{"formula": "Al2O3 on Al0.25Ga0.75N(0001)", "case": "Ga atom (bonded to 3 N at 1.97 to 2.01 Å; 1.9 Å from the defect's centre; 5.9 Å into the Al0.25Ga0.75N from the interface at the Ga face (0001) of Al0.25Ga0.75N) at an N vacancy (charge 0; spin moment 1 μB; 6.1 Å into the Al0.25Ga0.75N from the interface at the N face (000-1) of Al0.25Ga0.75N) in a stack", "xc": "HSE06 hybrid DFT", "remark": "one small model of the interface; the glass has partly ordered", "IAO atomic charge of gallium in the electronic ground state [e]": 0.54}
{"formula": "a-SiO₂/β-Ga₂O₃(001)", "case": "Ga atom (bonded to 6 O at 1.91 to 2.23 Å; 3.9 Å into the β-Ga2O3 from the interface) in a stack", "xc": "HSE06 hybrid DFT", "remark": "one small model of the interface", "IAO atomic charge of gallium in the electronic ground state [e]": 1.12}